formula  space group  theory  result
K2PtTeSe  Imm2, orthorhombic  r2SCAN+rVV10  distance to the next valence band 0.28 eV
CrFeNi3  C2/m, monoclinic  DFT-r2SCAN  magnetic moment 0.00 μB/atom
LiRa2AtO6  Fm-3m, cubic  DFT-r2SCAN  r2SCAN gap without the coupling 1.29 eV
Ba3NpF10  Cmcm, orthorhombic  r2SCAN+U  site moments (Np) 2.58 μB
Ba2MgAu3Sb4  P-4m2  r2SCAN+rVV10  states at Fermi level with spin-orbit coupling 0.14 per eV per atom
ScGa(BO3)2  R-3  DFT-HSE06  theoretical band gap 6.51 eV
Sr8PdGe2  C2/m, monoclinic  DFT-r2SCAN  electrons per atom (filled shells, Pd 4d) 9.7; band centre from the Fermi level (filled shells, Pd 4d) -2.64 eV; electrons per atom (filled shells, Ge 4s) 1.8; band centre from the Fermi level (filled shells, Ge 4s) -7.93 eV; electrons per atom (filled shells, Ge 4p) 4.4; band centre from the Fermi level (filled shells, Ge 4p) -1.65 eV
NbIr6Zn5  Cmmm, orthorhombic  DFT-r2SCAN  colour CIELAB (L*) 76; colour CIELAB (a*) 0.00; colour CIELAB (b*) -3; colour CIELAB (C*) 3
LaAu2As2  I4/mmm, tetragonal  DFT-r2SCAN  field gradient Vzz (La) 4.55 ×10²¹ V/m²; field gradient's asymmetry (La) 0.00; quadrupole coupling size (La) 22.7 MHz; highest NQR line (La) 4.86 MHz; field gradient Vzz (As) 17.2 ×10²¹ V/m²; field gradient's asymmetry (As) 0.00
CsTlBe2F8  C2/m, monoclinic  DFT-r2SCAN  formation energy -2.94 eV/atom
SrAgBi  P6_3/mmc, hexagonal  r2SCAN+rVV10  mean Bader basin volume (Sr) 20.8 Å³; mean Bader basin volume (Ag) 27.0 Å³; mean Bader basin volume (Bi) 40.9 Å³
La2Ag3  Fdd2  DFT-r2SCAN  resistivity times mean free path along worst axis 27.2 ×10⁻¹⁶ Ω m²
Hf3ZrNi2  Cmcm, orthorhombic  DFT-r2SCAN  permittivity at 633 nm (ε1) -7.2; permittivity at 633 nm (ε2) 22
Ti3CrAl2  Cmmm, orthorhombic  DFT-r2SCAN  electrons per atom (filled shells, Ti 3d) 2.9; band centre from the Fermi level (filled shells, Ti 3d) -1.75 eV; electrons per atom (filled shells, Cr 3d) 5.3; band centre from the Fermi level (filled shells, Cr 3d) -1.36 eV; electrons per atom (filled shells, Al 3p) 2.5; band centre from the Fermi level (filled shells, Al 3p) -2.97 eV
Rb3Tl3CoF8  R-3m, rhombohedral  DFT-HSE06  theoretical band gap 3.69 eV
Rb2CuICl3  Aea2, orthorhombic  r2SCAN+U+rVV10  Neel temperature 18 K; mean field temperature 42 K; Curie Weiss temperature 42 K; magnon bandwidth 43 meV